Computed values

With DFT (PBE), we obtain for the (110) surface of zinc-blende CuCl in F-43m (5.8 Å film) (remark: doubtful: the cells may differ in a second way, such as a distortion that only some of them made, so their differences needn't come from the stated change) a surface energy of -0.08 J/m^2.

With DFT (PBE), we obtain for a (11-20)-oriented surface of PtIr in #166 (8.2 Å thick film) (remark: doubtful: it includes the strain energy of another functional's geometry) a surface energy of 2.30 J/m^2.

Calculations on a (001)-oriented surface of WCr2Si6 in #21 (19.2 Å thick film) with SevenNet-0 (machine-learned potential) yield a surface energy of 1.45 J/m^2.

Calculations on a (11-20)-oriented surface of NbMoAs2 in #187 (4.8 Å thick film) with DFT (PBEsol) yield a surface energy of 1.21 J/m^2.

Calculations on the (10-10) surface of NiFe in R-3m (5.1 Å film) with MACE-MPA-0 (machine-learned potential) yield a surface energy of 2.23 J/m^2.

With DFT (PBEsol), we obtain for a (001)-oriented surface of gamma-SnF2 in #92 (10.3 Å thick film) a surface energy of 0.18 J/m^2.

With DFT (PBEsol), we obtain for a (110)-oriented surface of ordered Mg0.5Cd0.5Te in #122 (9.1 Å thick film) a surface energy of 0.31 J/m^2.

With PBE+D3, we obtain for a (0001)-oriented surface of Na3As-type Na3Sb (9.5 Å thick film) (remark: doubtful: it includes the strain energy of another functional's geometry) a surface energy of 0.45 J/m^2.

With DFT (PBE), we obtain for a (001)-oriented surface of GaNbSi2 in #4 (15.0 Å thick film) (remark: doubtful: it includes the strain energy of another functional's geometry) a surface energy of 0.70 J/m^2.

Calculations on a (11-20)-oriented surface of WSiC2 in #160 (9.3 Å thick film) with rev-vdW-DF2 (remark: doubtful: it includes the strain energy of another functional's geometry) yield a surface energy of 2.32 J/m^2.

Calculations on a (001)-oriented surface of ordered Zr0.2Ti0.8N in #87 (8.7 Å thick film) with DFT (PBE) yield a surface energy of 1.24 J/m^2.

With r2SCAN+D3(BJ)-ATM, we obtain for a (010)-oriented surface of YScInN3 in #44 (9.5 Å thick film) a surface energy of 1.23 J/m^2.

With DFT (PBE), we obtain for the (010) surface of Co2Si in Pnma (5.6 Å film) a surface energy of 2.32 J/m^2.

Calculations on the (110) surface of B2 RuAl in Pm-3m (8.4 Å film) with r2SCAN meta-GGA (remark: doubtful: it includes the strain energy of another functional's geometry) yield a surface energy of 2.40 J/m^2.

Calculations on a (100)-oriented surface of E-phase TiNiSi (6.1 Å thick film) with DFT (PBEsol) yield a surface energy of 2.89 J/m^2.

Calculations on a (11-20)-oriented surface of NiAl6 in #166 (4.2 Å thick film) with EAM (force field) yield a surface energy of 1.22 J/m^2.

Calculations on a (10-10)-oriented surface of w-AlN (8.1 Å thick film) with rSCAN (remark: doubtful: it includes the strain energy of another functional's geometry) yield a surface energy of 2.37 J/m^2.

Calculations on a (100)-oriented surface of Ta2NbC3 in #12 (20.0 Å thick film) with optB88-vdW (remark: doubtful: it includes the strain energy of another functional's geometry) yield a surface energy of 1.76 J/m^2.

With MEAM (force field), we obtain for a (001)-oriented surface of CoCu in #10 (6.1 Å thick film) a surface energy of 1.41 J/m^2.

Calculations on a (110)-oriented surface of chalcopyrite ZnGeP2 in #122 (7.8 Å thick film) with DFT (PBEsol) (remark: doubtful: it includes the strain energy of another functional's geometry) yield a surface energy of 0.85 J/m^2.

Calculations on the (11-20) surface of ScAlN2 in P3m1 (8.3 Å film) with revPBE (remark: doubtful: it includes the strain energy of another functional's geometry) yield a surface energy of 1.37 J/m^2.

With DFT-LDA, we obtain for a (001)-oriented surface of sylvite (KCl) (18.7 Å thick film) a surface energy of 0.20 J/m^2. As measured, the (001) surface of KCl (Fm-3m) has a surface energy of 0.11 J/m² (single crystal, (001) face, 298 K, in air, cleavage).

Calculations on a (010)-oriented surface of ZnGeN2 in #14 (15.9 Å thick film) with PET-OMat-S (machine-learned potential) yield a surface energy of 1.23 J/m^2.

Calculations on the (010) surface of wolframite-type MgWO4 in P2/c (17.3 Å film) with DFT (PBEsol) (remark: doubtful: it includes the strain energy of another functional's geometry) yield a surface energy of 0.59 J/m^2.